Within optB88-vdW, Zn6PdNiRh4 (I4/mmm, No. 139) (remark: doubtful: it includes the strain energy of another functional's geometry) is found to have an excess enthalpy over a mechanical mixture of P4/mmm Rh2PdZn3 and P4/mmm Rh2NiZn3 of 9.444 meV per atom.